First-principles data

- Au3Ag4In2 (space group C2/m), (100) surface, 8.8 Å film: PBEsol (remark: doubtful) N(E) within ~0.2 eV of E_F 0.354 states/eV per atom
- NbSeO5 (space group P1, triclinic): HSE06 calculated largest energy gap near the Fermi level 4.561 eV, calculated gap between the highest occupied and lowest unoccupied levels 4.561 eV
- NbZr2, slab model of the (100) surface, ~8 Å thick, outermost Nb replaced by V: r²SCAN workfunction 3.30 eV
- PdSe (palladium(II) selenide) (space group P4_2/mmc, tetragonal), (101) face, film 9.5 angstroms in thickness: r2SCAN+SOC E_vac − E_CBM 5.29 eV
- AlIn3PAs3 (space group Pm, monoclinic), neutral native indium interstitial, 32-atom supercell, elemental reference states: PET-OMAD-S (machine-learned potential) ΔE_f 2.45 eV
- (010) Zr5CN4 surface (space group Immm, orthorhombic), film 4.6 angstroms in thickness: AM05 (remark: doubtful: it includes the strain energy of another functional's geometry) surface formation energy 1.74 J/m2
- Ga2Al2In3P2As5 (space group Cm, monoclinic): HSE06 Hill shear modulus 39.82 GPa, Young's modulus (Voigt–Reuss–Hill average) 100.3 GPa, mixing enthalpy with respect to Cm In3Al4P2As5 and Cm In3Ga4P2As5 -0.628 meV per atom, Poisson's ratio (Hill) 0.260, Vickers hardness (empirical model) 6.013 GPa, polycrystalline longitudinal elastic wave velocity v_l 5.093 km s⁻¹
- Bi2ZnF12 (space group P-1, triclinic): SevenNet-0+D3(BJ) (machine-learned potential) E_f -1.89 eV per atom
- RuMnLaP2 (space group I-4m2, tetragonal), neutral native phosphorus interstitial, supercell size: 25 atoms: PBEsol N(E) within ~0.4 eV of E_F 0.589 states/eV per atom
- ZrSc3O6 (space group P2_1/m, monoclinic), neutral oxygen vacancy defect (site 4 of 6), 40-atom supercell, elemental reference states: TM (remark: doubtful: it includes the strain energy of another functional's geometry) ΔE_f 6.12 eV
- (11-20) SnNiSb2 surface (space group P3m1, trigonal), film 6.1 angstroms in thickness: r²SCAN N(E) within ~0.2 eV of E_F 0.670 states/eV per atom
- (110) GaPd4Y5 surface (space group P4/mmm, tetragonal), film 9.8 angstroms in thickness: r2SCAN+SOC N(E) within ~0.2 eV of E_F 0.570 states/eV per atom
- Hg4ZnSe2Te3 (space group R3m), (11-20) surface, 4.4 Å film: r²SCAN calculated band-gap energy 1.66 eV
- ZnBr2 (space group I-42d), (110) surface, 10.2 Å film: SOGGA calculated E_g (direct) 3.096 eV
- V3CoNi2Si3 (space group P3m1): MACE-MPA-0 (machine-learned potential) E_f -0.10 eV per atom
- SnGeSi10 (space group P3m1), neutral Ge-on-Si antisite (site 5 of 10), 48-atom cell: HSE06 calculated largest energy gap near the Fermi level 0.484 eV, calculated gap between the highest occupied and lowest unoccupied levels 0.484 eV
- RuN2 (space group Pnnm), In substituting for Ru, 1 in 8: HSE12 N(E) within ~0.4 eV of E_F 0.107 states/eV per atom
- Cu3Au-type Ni3Pt, aluminum on the platinum site, 1/8 substitution: MACE-MPA-0 (machine-learned potential) substitution energy E_sub -1.33 eV
- Ir3Ru (space group I4/mmm, tetragonal), iron on the iridium site (site 2 of 2), 1/24 substitution: PBEsol (remark: doubtful) total spin moment m_s of the cell 1.891 μ_B
- Y6P3TeSe2 (space group P-1, triclinic): MS0 N(E) within ~0.4 eV of E_F 0.314 states/eV per atom
- (100) Co3Fe surface (space group I4/mmm, tetragonal), film 7.0 angstroms in thickness: LDA N(E) within ~0.2 eV of E_F 1.348 states/eV per atom, degree of spin polarisation around E_F -59.40 %, maximum local spin moment 2.707 μ_B
- La3Pt7Ag2 (space group C2/m), neutral Ag vacancy, 36-atom cell: r²SCAN avg. 1NN radial relaxation around the defect (+ outward, − inward) -0.116 angstrom, maximum host-atom displacement 0.720 angstrom
- CuTiZr2, slab model of the (110) surface, ~11 Å thick, outermost Cu replaced by Mn: r²SCAN calculated band-gap energy 0.00 eV
- Li3RuO4 (space group P2/c): evGW0@r2SCAN calculated largest energy gap near the Fermi level 2.923 eV, calculated gap between the highest occupied and lowest unoccupied levels 2.923 eV
- Fe2Mg (space group P6_3/mmc, hexagonal): MGGAC magnetization M 1.68 μB per atom
- AlTi17S18 (space group R3m, rhombohedral): MS0 N(E) within ~0.4 eV of E_F 0.293 states/eV per atom
- Al3IrCa3Si2, slab model of the (10-10) surface, ~12 Å thick, indexed on the ordered crystal's axes, outermost Ca replaced by Mg: r²SCAN N(E) within ~0.2 eV of E_F 0.450 states/eV per atom
- Bi9La2Ca (space group P4/mmm, tetragonal), neutral bismuth vacancy defect (site 1 of 4), supercell size: 24 atoms: r²SCAN N(E) within ~0.4 eV of E_F 0.577 states/eV per atom
- Al4CoRhRu2 (space group R3m, rhombohedral), nickel on the ruthenium site (8-fold site), 1/8 substitution: SevenNet-l3i5 (machine-learned potential) substitution energy E_sub -0.07 eV
- Cd4HgSeTe4 (space group Cm), V substituting for Cd (site 4 of 4), 1 in 12: PBE0-1/3 (remark: doubtful) calculated largest energy gap near the Fermi level 1.713 eV
- AlRh4 (space group I4/m, tetragonal): PET-MAD-S 1.6 (machine-learned potential) E_f -0.41 eV per atom
- V2TiSe6 (space group C2/m, monoclinic): rVV10 average spacing between neighboring layers 6.328 angstrom